Task: estimate the transition-state theory with Eckart tunneling on ωB97M-V//ωB97X-D3(BJ) result for the formation of InCl2 and CH3Cl from InCl3 and CH3 via gas-phase abstraction.
Answer: log10 of the reaction probability per collision (100 °C, high-pressure limit) -11.0, log10 of the reaction probability per collision (200 °C, high-pressure limit) -9.2, log10 of the reaction probability per collision (300 °C, high-pressure limit) -8.1 and log10 of the reaction probability per collision (400 °C, high-pressure limit) -7.2

Q: What does transition-state theory on rev-vdW-DF2//r²SCAN+rVV10 give for the reaction MoO2Cl2 → MoO2Cl* + Cl* at a full inhibitor layer of (dimethylamino)trimethylsilane (bound by SiMe3(NMe2) → SiC5H14N* + ½ H2; 2.0 per nm²), less one molecule per cell, on bare Co(0001) slab (surface cell area 1.47 nm², p = 10 Pa) (remark: not checked against measurements; an upper limit; with estimated vibrations)?
A: The log10 of the reaction probability per collision (400 °C) is 0.0.

Q: What does transition-state theory on rev-vdW-DF2//r²SCAN+rVV10 give for the reaction [C4H10O3Si]H* + MoCl5 → [C4H10O3Si]MoCl4* + HCl at a full inhibitor layer of butyltrihydroxysilane (bound by Si(nBu)(OH)3 → SiC4H11O3* + ½ H2; 5.4 per nm²) on bare W(110) slab (surface cell area 1.48 nm², p = 10 Pa) (remark: not checked against measurements; each molecule is taken to wait as the bound ion; from a constrained structure, not a true saddle; with estimated vibrations)?
A: The log10 of the reaction probability per collision (400 °C) is -13.5.

Task: estimate the transition-state theory on optB88-vdW//r²SCAN+rVV10 result for the reaction [C5H9O2]* + Ru(EtCp)2 → EtCp* + [C5H9O2]Ru(EtCp)* (Ru(EtCp)2 = bis(ethylcyclopentadienyl)ruthenium) at a full inhibitor layer of pivalic acid (bound by tBuCOOH → C5H9O2* + ½ H2; 3.9 per nm²), less one molecule per cell, on bare TiN(100) (1.78 nm² cell, gas at 10 Pa) (remark: not checked against measurements; a lower path may exist; a structure isn't fully relaxed; from a constrained structure, not a true saddle; with estimated vibrations).
Answer: log10 of the reaction probability per collision (250 °C) -68.9